Calculated properties

| compound | space group | case | method | remark | result |
|---|---|---|---|---|---|
| 2H-moly disulfide | No. 194 | hydrogen–vacancy defect pair (Hᵢ–v_Mo), 2H polytype, at the measured lattice, charge -3, Cs symmetry, local vibrational mode: the highest of 3, mainly a stretch of S-H | r2SCAN meta-GGA | the structure may be metastable in r2SCAN | anharmonic fundamental frequency in the independent-mode approximation 2435 cm-1; anharmonic first-overtone frequency 4745 cm-1; anharmonically corrected fundamental band position after H-to-D exchange 1773 cm-1; frequency ratio r = ω_H/ωD including anharmonicity 1.374; relative anharmonic correction to the harmonic frequency -4.8 % |
| hexagonal molybdenum monophosphide (MoP) | No. 187 | vacancy-assisted palladium migration, substituting for Mo, as a complex with a vacant Mo site | optB86b-vdW on r2SCAN geometries | not checked against measurements; a structure wasn't relaxed in its final electronic state; an upper bound; activation energies built on it missed their lab check | in-plane migration barrier, (001) plane 3.89 eV; Em (3D), upper bound 5.35 eV; highest transition-state energy among the impurity hops, referenced to the ground-state impurity–vacancy complex 0.84 eV |